O-vacancy defect near the interface between Al2O3 and GaN(0001), 0.8 Å into amorphous Al2O3 from interface 1, Ga face (0001) of GaN against Al2O3, site bonded to 2 Al + 1 Ga | HISS (remark: one site in one model; a metastable level in HSE06; the same calculation in HSE06 missed its lab check) | trap energy ET − EV for the +1/0 transition, with respect to the GaN valence band: 2.29 eV